Calculated properties

We ran LC-ωPBE-D3(BJ)/SMD//B3LYP-D4 with no outer waters on the aqueous conversion of [V(C6H4O2)(H2O)4]⁺ (octahedral, triplet, ligand bound by 2 phenolic O) to [V(C6H5O2)(OH)(H2O)3]⁺ (octahedral, triplet, ligand bound by 1 phenolic O and 1 phenolic OH, protonated at coordinated phenolic O) (balanced by liquid water; ligand, in any protonation state: catecholate) (remark: not checked against measurements) and found that its change in standard Gibbs free energy at 25 °C is 10.3 kJ mol⁻¹. We ran r2SCAN-D4/SMD//B3LYP-D4 with no outer waters on the aqueous conversion of [Hf(C2O4)3(H2O)2]²⁻ (square antiprismatic, singlet, ligand bound by 6 carboxyl O) to [Hf(C2O4)3(H2O)]²⁻ (capped octahedral, singlet, ligand bound by 6 carboxyl O) (balanced by liquid water; ligand, in any protonation state: oxalate) (remark: not checked against measurements) and found that its change in standard Gibbs free energy at 25 °C is 10.6 kJ mol⁻¹. We ran ωB97M-V/SMD//B3LYP-D4 with 12 explicit outer waters and a learned potential's vibrations on the aqueous conversion of [Y(C2H4O7P2)(H2O)4]⁻ (capped trigonal prismatic, singlet, ligand bound by 3 phosphoryl O, protonated at alcohol O) to [Y(C2H5O7P2)(OH)(H2O)6]⁻ (capped square antiprismatic, singlet, ligand bound by 2 phosphoryl O, protonated at alcohol O and phosphoryl O) (balanced by liquid water; ligand, in any protonation state: 1-hydroxyethane-1,1-diphosphonate) (remark: not checked against measurements; unsure by about 10 kJ/mol) and found that its change in standard Gibbs free energy at 25 °C is 28.0 kJ mol⁻¹. We ran r2SCAN-D4/SMD//B3LYP-D4 with no outer waters on the aqueous conversion of [Fe(C6H19N4)(OH)(H2O)2]³⁺ (distorted octahedral, sextet, ligand bound by 3 amine N, protonated at amine N) to [Fe(C6H19N4)(OH)(H2O)2]³⁺ (octahedral, doublet, ligand bound by 3 amine N, protonated at amine N) (ligand, in any protonation state: triethylenetetramine) (remark: not checked against measurements) and found that its change in standard Gibbs free energy at 25 °C is 26.0 kJ mol⁻¹.